crystal & system & theory & remark & result \\
\hline
hydroxylated monoclinic HfO2(-111), with 2.3 terminal OH and 2.3 bridging OH per nm² & Hf atom (in C7H12HfNO; bonded to O, N and 5 C, and to 2 O of the surface) of the adsorbed product of the step O-Hf(C5H5)(NMe2)2* + H2O → O-Hf(C5H5)(NMe2)(OH)* + HNMe2 (earlier: HfCp(NMe2)3 binds at O-H and loses NMe2 as HNMe2), coverage 0.76 per nm² & PBEsol ΔSCF on r2SCAN+rVV10 geometries & its lab check passed, but had no case like this; the product may have lower forms; less sure for a transition metal in a compound & Hf 4f7/2 binding energy shift relative to the substrate peak -0.06 eV \\
α-cristobalite SiO2(101) with 4.9 single silanols per nm² & Hf atom (in C9H23HfN2O; bonded to O and 2 N, and to 2 O of the surface) of the adsorbed product of the step O-Hf(NEtMe)3* + iPrOH → O-Hf(NEtMe)2(OiPr)* + HNEtMe (earlier: Hf(NEtMe)4 binds at O-H and loses NEtMe as HNEtMe), coverage 0.61 per nm² & r2SCAN ΔSCF on r2SCAN+rVV10 geometries & not checked against measurements; the product may have lower forms; less sure for a transition metal in a compound & Hf 4f7/2 binding energy minus that of Hf coordinated to 4 N in gas-phase TEMAHf 0.97 eV; initial-state part of the Hf 4f7/2 shift (relative to Hf bonded to 4 N in gaseous Hf(NEtMe)4) 1.27 eV; final-state (screening) part of the Hf 4f7/2 shift (relative to Hf bonded to 4 N in gaseous Hf(NEtMe)4) -0.30 eV \\
(2×2)-O_fcc/Ir(111) at θ_O = 0.25 & Hf atom (bonded to 4 Cl, and to O of the surface) of intact adsorbed HfCl4, θ = 0.98 nm⁻² & PBEsol ΔSCF on r2SCAN+rVV10 geometries & not checked against measurements; less sure for a transition metal in a compound & Hf 4f7/2 binding energy shift relative to Hf bonded to 4 Cl in gas-phase HfCl$_{4}$, with the work function of the adsorbate-free surface added -2.28 eV \\
H/Si(110) (1 ML, one H on each top Si) & Hf atom (in Cl3Hf; bonded to 3 Cl, and to Si of the surface) of the adsorbed product of the step Si-H* + HfCl4 → Si-HfCl3* + HCl, θ = 0.80 nm⁻² & r2SCAN ΔSCF on r2SCAN+rVV10 geometries & not checked against measurements; the product may have lower forms; less sure, as electrons probably drifted into a level that the hole pulls down; less sure for a transition metal in a compound & ΔE$_{B}$(Hf 4f7/2) relative to Hf bound to 4 Cl in HfCl$_{4}$(g) -2.57 eV; screening contribution to the Hf 4f7/2 binding energy shift with respect to Hf bound to 4 Cl atoms in gaseous HfCl$_{4}$ -2.15 eV \\